Computed values

compound	space group	system	functional	remark	net magnetic moment [μB per atom]	measured
orthorhombic Rb2NaFeBr6	Immm, orthorhombic	↑↑↓ spin order	B3LYP	-	0.17	-
Ru2HfVN4	R3m	-	DFT-PBEsol	-	0.12	-
orthorhombic Fe6In2SnPb3	Imm2, orthorhombic	-	optB86b-vdW	not the ground state	1.04	-
PuSi2	I41/amd	-	DFT (LDA)	not the ground state	1.76	-
monoclinic CoCu11	C2/m, monoclinic	biaxially strained by +4.5% in the (010) plane, cell otherwise fixed	DFT-PBEsol	-	0.11	-
rhombohedral LaY2Fe9	R-3m, rhombohedral	-	DFT-PBEsol	-	1.29	-
monoclinic Fe2Rh3Pt2	C2/m, monoclinic	lattice fixed to that of Ir2Rh3Pt2	r2SCAN+rVV10	-	1.32	-
orthorhombic TiTaCo4Ni2	Pmm2, orthorhombic	lattice fixed to that of TiTaCo4Pt2	DFT-PBEsol	-	0.32	-
cubic Co3Si	Pm-3m, cubic	alternating spin-up and spin-down (111) planes	MS1	-	0.00	-
UFe4Si4	I4/m	+3.6% biaxial strain in the (001) plane	PBEsol+SOC	not the ground state	0.24	-
FeIr3	Cmcm	-	DFT-r2SCAN	-	0.00	-
monoclinic Ca2RuNbO6	C2/m, monoclinic	-	DFT-r2SCAN	-	0.10	-
Cr2ZrTi2CO4	Imm2	on the lattice of Cr2ZrTi2CN4	DFT-r2SCAN	doubtful	0.62	-
orthorhombic Co2RuNiCu3	Fmm2, orthorhombic	0% unlike-species pairs, I4mm ordering	DFT-PBEsol	-	0.45	-
tetragonal Fe3Ir	P4/mmm, tetragonal	-	BEEF-vdW	-	2.28	-
monoclinic MnFe3PtNi	Pm, monoclinic	-	DFT (LDA)	-	1.35	-
rhombohedral VIn2AlO6	R3, rhombohedral	-	DFT-PBEsol	-	0.20	-
trigonal BaFeCoO6	P312, trigonal	at p = 1.5 GPa	DFT-HSE06	-	0.56	-
CoNiCu2	P-6m2	-	SOGGA	-	0.44	-
monoclinic K3CeAs2S8	P21/c, monoclinic	-	MVS	-	0.07	-
hexagonal Fe4C2AsSe	P-6m2, hexagonal	-	PBEsol+SOC	-	0.52	-
hexagonal Mn2Sn	P-62m, hexagonal	alternating spin-up and spin-down (0001) planes	DFT-r2SCAN	-	0.04	Mn2Sn (P63/mmc): saturation moment per atom 0.9 μB
rhombohedral La2NiAlO6	R-3, rhombohedral	ferromagnetic	LDA+U	-	0.10	-
W3VTe8	P-6m2	-	DFT-HSE06	-	0.08	-